Calculated properties

We ran r2SCAN+rVV10 on AlTe in P-3m1 and found that its 3p-projected electron count per Al site in the occupied bands is 1.9, its 5s-projected electron count per Te site in the occupied bands is 1.7, its Te 5s-band center vs. VBM (occupied states) is -11.65 eV, its 5p-projected electron count per Te site in the occupied bands is 4.3 and its Te 5p-band center vs. VBM (occupied states) is -3.16 eV.
We ran r2SCAN on GaZnSrGe2 in I-4m2 and found that its PDOS(E_F) of strontium 4d orbitals per eV per atom of Sr is 0.18, its PDOS(E_F) of zinc 3d orbitals per eV per atom of Zn is 0.009, its PDOS(E_F) of gallium 4s orbitals per eV per atom of Ga is 0.089, its PDOS(E_F) of gallium 4p orbitals per eV per atom of Ga is 0.26, its PDOS(E_F) of germanium 4s orbitals per eV per atom of Ge is 0.071 and its PDOS(E_F) of germanium 4p orbitals per eV per atom of Ge is 0.18.